* Sb8Se3 (R-3m): r2SCAN mass per unit volume 6.02 g cm⁻³, energy relative to competing phases 21 meV per atom, cohesive energy 2.65 eV atom⁻¹, DOS at E_F 0.06 per eV per atom
* Al2 Ir3 Ti3 (#166): r2SCAN ΔH_f -0.73 eV atom⁻¹
* Ti8AlC4 (P63/mmc): r2SCAN G 81 GPa, Young's modulus (Y) 206 GPa
* Ag2 Al2 S1 Te3 (#5): the study of doping limits (r²SCAN+rVV10, against HSE06's band edges) upper limit of the Fermi level under n-type doping, measured down from the CBM 1.023 eV, p-type doping limit above the VBM -0.03 eV
* Cu6Sn5 (C2/c): r²SCAN, with the LDA for the positron defect-free positron lifetime τ_bulk 157.4 ps
* Hg5Te4Se (R3m): r2SCAN G 13 GPa, Young's modulus (Y) 36 GPa
* In5 La1 Ru1 (#123), neutral La vacancy (V_La), La-rich: r2SCAN defect formation energy 3.49 eV
* N6 Sc5 Ti1 (#12), Cl in an interstitial position (Cl_i): r2SCAN (remark: with the framework broken) Cl–host binding energy for a single guest atom -5.15 eV
* (1 3 0)-oriented S4 Sc6 Zn1 surface (#63): RPBE ΔE_N (RPBE) -2.30 eV
* (3 1 1)-oriented Ag2 In1 Y1 surface (#225): r2SCAN γ_surf 1.17 J/m^2
* (0 1 7)-oriented Al1 Mg4 surface (#71): r²SCAN+rVV10 WF 3.76 eV
* Cd2 O5 Te1 (#14): r2SCAN V/N 12.8 Å^3/atom